According to rigid-ion Morse (force field), BaSiO3 [P2_12_12_1] (-1.2% biaxial strain in the (001) plane) has an energy relative to the unstrained cell of 1.547 meV/atom and a mean in-plane stress, positive in tension of -1.265 GPa. At the PET-MAD-S 1.6 (machine-learned potential) level, 2H-ZnSe (+3% uniaxial strain along [11-20], other dimensions held) shows an energy relative to the unstrained cell of 6.058 meV/atom and a uniaxial stress, positive in tension of 2.820 GPa. According to MACE-MPA-0+D3(BJ) (machine-learned potential), B-Ta2O5 (+1.5% biaxial strain in the (001) plane, other dimensions held) has an energy relative to the unstrained cell of 5.671 meV/atom and a mean in-plane stress, positive in tension of 4.864 GPa. According to PBEsol, KNbS3 [Amm2] (-2.4% uniaxial strain along [001]) (remark: doubtful: the k-mesh, or the interpolation on it, may be too coarse) has an energy relative to the unstrained cell of 1.709 meV/atom. According to r2SCAN, cubic antiperovskite Ca3GeO (+3% biaxial strain in the (001) plane) has an energy relative to the unstrained cell of 16.42 meV/atom and a mean in-plane stress, positive in tension of 4.036 GPa. At the r2SCAN level, sinoite (Si2N2O) (+2.4% shear strain between [100] and [001]) shows an energy relative to the unstrained cell of 1.388 meV/atom and a shear stress of 1.533 GPa. According to PET-OMAD-S (machine-learned potential), post-perovskite MgGeO3 [Cmcm] (+1% biaxial strain in the (001) plane, other dimensions held) has an energy relative to the unstrained cell of 2.458 meV/atom and a mean in-plane stress, positive in tension of 4.183 GPa. At the PET-OMat-S (machine-learned potential) level, 3R-CuGaO2 (-0.75% uniaxial strain along [11-20]) shows an energy relative to the unstrained cell of 0.381 meV/atom and a uniaxial stress, positive in tension of -1.412 GPa. According to PBEsol, MgFePd6 [P4/mmm] (+2% biaxial strain in the (001) plane) has an energy relative to the unstrained cell of 4.687 meV/atom and a mean in-plane stress, positive in tension of 2.518 GPa. At the PET-OMat-S (machine-learned potential) level, Ru3Co2Rh3 [Pmm2] (+3% shear strain between [010] and [001]) shows an energy relative to the unstrained cell of 3.656 meV/atom and a shear stress of 2.932 GPa. According to PBEsol+D3, In6AlSb7 [R3m] (+1% uniaxial strain along [0001]) has an energy relative to the unstrained cell of 0.766 meV/atom and a uniaxial stress, positive in tension of 0.729 GPa. At the PBEsol level, YLuN2 [P-3m1] (-1.2% biaxial strain in the (0001) plane) shows an energy relative to the unstrained cell of 5.235 meV/atom and a mean in-plane stress, positive in tension of -4.972 GPa. According to r2SCAN, RbKH2S2O6 [P1] (+3% uniaxial strain along [001]) has an energy relative to the unstrained cell of 0.647 meV/atom and a uniaxial stress, positive in tension of 0.714 GPa. According to PBEsol, CaTcF6 [R-3] (-3% biaxial strain in the (0001) plane) (remark: doubtful: the cell's symmetry or starting geometry may have kept it from a lower structure) has an energy relative to the unstrained cell of 4.539 meV/atom and a mean in-plane stress, positive in tension of -1.225 GPa. According to MACE-MPA-0 (machine-learned potential), In2Al3AsP4 [R3m] (+0.8% biaxial strain in the (0001) plane) has an energy relative to the unstrained cell of 1.517 meV/atom and a mean in-plane stress, positive in tension of 1.286 GPa. At the MACE-MPA-0 (machine-learned potential) level, Sc3SnO2 [P63/mmc] (+1.5% shear strain between [0001] and [1-100]) shows an energy relative to the unstrained cell of 0.639 meV/atom and a shear stress of 0.881 GPa. At the SevenNet-0 (machine-learned potential) level, Ni2In3 [P-3m1] (+0.75% uniaxial strain along [11-20]) shows an energy relative to the unstrained cell of 0.163 meV/atom and a uniaxial stress, positive in tension of 0.394 GPa. At the PBEsol level, Cu2CdHfSe4 [I-42m] (-1% uniaxial strain along [001]) shows an energy relative to the unstrained cell of 0.284 meV/atom and a uniaxial stress, positive in tension of -0.325 GPa. According to r2SCAN, Ge3SeTe2 [Pmmn] (-1.2% uniaxial strain along [100]) has an energy relative to the unstrained cell of 1.084 meV/atom and a uniaxial stress, positive in tension of -1.022 GPa. According to PBEsol, Y3ScO6 [R-3] (+1.5% uniaxial strain along [0001]) has an energy relative to the unstrained cell of 1.167 meV/atom and a uniaxial stress, positive in tension of 1.927 GPa. According to PET-OMAD-S (machine-learned potential), W7Co6 [R-3m] (+2.4% biaxial strain in the (10-10) plane, other dimensions held) has an energy relative to the unstrained cell of 29.45 meV/atom and a mean in-plane stress, positive in tension of 14.48 GPa. According to PET-OMat-S (machine-learned potential), Fe13Ge3 [Pm-3m] (-1.5% uniaxial strain along [111]) has an energy relative to the unstrained cell of 2.275 meV/atom and a uniaxial stress, positive in tension of -4.332 GPa. At the SOGGA level, Si5Ge6C [P3m1] (+0.75% uniaxial strain along [0001]) shows an energy relative to the unstrained cell of 0.610 meV/atom and a uniaxial stress, positive in tension of 1.323 GPa. According to HSE06+D3(BJ), In4PbGe3Te4 [Pm] (+2.25% biaxial strain in the (001) plane, other dimensions held) has an energy relative to the unstrained cell of 7.218 meV/atom and a mean in-plane stress, positive in tension of 1.666 GPa.